DFT results

diamond-cubic Ge [Fd-3m], In on Ge's site next to S on Ge's site, at the measured lattice, charge 0, spin 1/2, about C3v symmetry, nucleus: Ge with 4 Ge at 2.45 to 2.46 Å, 9.8 Å from the atom with the most spin, mean of 3 alike; HSE (remark: the cell is far too small for this state; sensitive to the k-mesh; rough, as it's sensitive to the k-mesh; the isotropic part lacks core polarization); isotropic ⁷³Ge hyperfine coupling a: -6.21 MHz; axial ⁷³Ge hyperfine coupling b (A∥ = a + 2b): -0.09 MHz